DFT results

- Co native oxide surface model: wurtzite CoO(0001), 5.7 OH/nm², all bridging, reaction [C2H3O2]* + Ru(tmm)(CO)3 → [C2H3O2]Ru(tmm)(CO)2* + CO (Ru(tmm)(CO)3 = tricarbonyl(trimethylenemethane)ruthenium) at a full inhibitor layer of acetic acid (bound by AcOH + OH* → C2H3O2* + H2O; 5.7 per nm²), less one molecule per cell,, 1.40 nm² periodic slab model: optB88-vdW//r2SCAN+rVV10 (remark: not checked against measurements; this method nearly closes the oxide's gap) reaction energy (from the separated reactants to the adsorbed products) 0.54 eV, reaction energy (from the separated reactants to the separated products) 1.52 eV
- the reaction Ir(EtCp)* → Ir(cyclo[C(CHCH3)CHCHCHCH])* + H* on Ir(111): RPBE//rev-vdW-DF2 (remark: this method puts whole depositions too far uphill) reaction energy (each species adsorbed separately) 0.61 eV
- amorphous SiBCN containing 8 atomic percent hydrogen (modeled as Si₂₈B₂₄N₅₄C₈H₁₀), reaction Si-C + NH3 → Si-NH2 + H-C of one molecule with one Si-C bond, lowest among the bonds of this kind examined: r2SCAN on r2SCAN+rVV10 geometries (remark: the same calculation in r2SCAN+rVV10 missed its lab check on reaction energies; the glass is a bond-switching model; this glass's gap and easiest reactions may be those of defects; the attacked bond doesn't fully break) reaction energy (from the free gas and the empty glass, negative if favourable) -2.28 eV
- surface reaction between Zn(C₂H₅)₂* and MoF₅* giving Zn(C₂H₅)₂F* and MoF₄* on molybdenum (110): optB88-vdW//rev-vdW-DF2 (remark: this method puts whole depositions too far uphill; a bond is so stretched that an adsorbate may be little more than its pieces) reaction energy (each species adsorbed separately) -0.40 eV